Simulation summary

We ran r2SCAN on Ti3InC2 (P63/mmc) and found that its mean atomic volume is 13.4 A^3/atom.
We ran r2SCAN on V2CoBe3 (R-3m) and found that its heat of formation is -0.23 eV/atom.
We ran r2SCAN on U4Be2C3 (R-3m) and found that its heat of formation is -0.20 eV/atom.
We ran r2SCAN on rhenium diboride (ReB2) (R-3m) and found that its density is 12.60 g cm⁻³, its ΔE vs. competing phases is 80 meV per atom, its cohesive energy (E_coh) is 7.02 eV/atom and its electronic density of states at the Fermi level N(EF) is 0.19 per eV per atom. As measured, ReB2 (P63/mmc) has a density of 12.7 g/cm³.